Formula; Symmetry; Functional; Theoretical lowest direct bandgap [eV]
RbK3Cl4; Cmmm; GW (G0W0 from HSE06); 8.428
Y2RbCsSe4; P-6m2; PBEsol; 2.489